Calculated properties

the (100) MnO6Sr2Te surface in I4/m (8.4 Å thick) was studied in r2SCAN+rVV10 (remark: not the ground state), where its largest spin moment on one atom equals 3.308 μB.
Within r2SCAN meta-GGA, substitutional Nb on the Al site in AlN (1 of 24 replaced) (remark: doubtful: differences from other cells or methods may come from unequal k-meshes, smearings or other settings) is found to have a largest spin moment on one atom of 0.975 μB.
A (110) slab of Cl6Cs2NaTi (around 11 angstroms thick, outermost chlorine swapped out for fluorine) was studied in DFT (PBEsol), where its largest spin moment on one atom equals 1.071 μB.
Within HSE06 hybrid DFT, a (11-20) slab of Cl6CsRe (around 14 Å in thickness, indices relative to the ordered structure's axes, outermost Cl exchanged for F) is found to have a largest spin moment on one atom of 1.378 μB.
Within r2SCAN meta-GGA, the (001) perovskite CaCrO3 surface (5.2 Å thick) (remark: not the ground state) is found to have a largest spin moment on one atom of 1.630 μB.
Within DFT (PBEsol), MnO4Pd in P-1 is found to have a largest spin moment on one atom of 2.258 μB.
Within TM, a freestanding sheet of MnS2 is found to have a largest spin moment on one atom of 2.941 μB.
the (110) elpasolite Cl6Cs2FeNa surface (7.3 Å thick) was studied in r2SCAN meta-GGA, where its largest spin moment on one atom equals 4.017 μB.
Within DFT (PBEsol), a (001) film of Tm (about 8 Å thick, with Y for the outermost Tm) is found to have a largest spin moment on one atom of 1.179 μB.
the (010) ClO3SeTm surface in Pnma (6.9 Å thick) was studied in r2SCAN meta-GGA, where its largest spin moment on one atom equals 1.881 μB.
Within DFT (PBEsol), the (11-20) BaIrO6Sc surface in P312 (10.6 Å thick) is found to have a largest spin moment on one atom of 0.851 μB.
Within HISS, the (001) Ba2CuO8P2 surface in C2/m (19.8 Å thick) (remark: not the ground state) is found to have a largest spin moment on one atom of 0.800 μB.
KNdO8W2 in C2/m was studied in OFR2, where its largest spin moment on one atom equals 2.230 μB.
Within r2SCAN meta-GGA, the (100) CCr2Si2Y2 surface in C2/m (4.3 Å thick) (remark: doubtful) is found to have a largest spin moment on one atom of 2.942 μB.
Within rVV10, a freestanding sheet of CdI2-type Br2Co (layer count 2) is found to have a largest spin moment on one atom of 2.494 μB.
Within SCAN+rVV10, Na4NiO6Te in P-1 is found to have a largest spin moment on one atom of 1.659 μB.
the (100) IrO4Rb4 surface in I4/m (12.2 Å thick) was studied in HSE06 hybrid DFT (remark: not the ground state), where its largest spin moment on one atom equals 1.443 μB.
Within PBEsol+SOC, Cl5CsNiRb in Imm2 is found to have a largest spin moment on one atom of 0.651 μB and a largest orbital moment on one atom, in size of 0.018 μB.
the (110) H6K3Re surface in Fm-3m (6.0 Å thick) was studied in DFT (PBEsol) (remark: doubtful), where its largest spin moment on one atom equals 1.152 μB.
Within PBEsol+SOC, the (001) Cl3MnTl surface in Pnma (7.2 Å thick) is found to have a largest spin moment on one atom of 4.443 μB and a largest orbital moment on one atom, in size of 0.003 μB.
the (10-10) AlCoF6 surface in R-3 (4.3 Å thick) was studied in HSE06 hybrid DFT, where its largest spin moment on one atom equals 3.286 μB.
Within HSE06 hybrid DFT, the (110) CuFePd2 surface in P4/mmm (3.8 Å thick) is found to have a largest spin moment on one atom of 3.539 μB.
A neutral Br vacancy (site 1 of 2) in Br4FrNbO in C2 (35 atoms per supercell) was studied in HSE06 hybrid DFT (remark: doubtful: the result may have an error that comes from the set-up or the analysis), where its largest spin moment on one atom equals 0.429 μB.
Within r2SCAN meta-GGA, Nb substituting for Y in M'-YTaO4 in P2/c (1 in 4) (remark: doubtful) is found to have a largest spin moment on one atom of 1.159 μB.